Computed values

Calculations on tetragonal PbLi2GeSe4 (space group I-42m) with PBEsol yield a bulk modulus of 39 GPa.
Calculations on S substituting for F in BaCuSeF (space group P4/nmm) (1 in 8) with HSE06 (remark: doubtful: it includes the strain energy of another functional's geometry) yield a substitution energy of 5.81 eV.
With MACE-MPA-0 (machine-learned potential), we obtain for a neutral Zr vacancy (8-fold site) in Zr3SiO8 (space group I-42m) (24-atom cell, from the pure elements) a formation energy of 15.28 eV.
With r²SCAN+D4, we obtain for K4InBr5 (space group I4/m) a theoretical band gap of 3.33 eV.